Calculated properties

- 4H-silicon carbide, defect pair of oxygen on the carbon site and magnesium on the silicon site, 4H polytype, charge -1, spin 1/2, on the hexagonal site of C and the quasi-cubic site of Si, about Cs symmetry, nucleus: Si with 4 C at 1.89 to 1.90 Å, 2.7 Å from the atom with the most spin: HSE06 net spin on the atom (in its Voronoi cell) 0.060 electrons, net s spin on the atom (in its PAW sphere) 0.004 electrons, net p spin on the atom (in its PAW sphere) 0.003 electrons, net d spin on the atom (in its PAW sphere) 0.015 electrons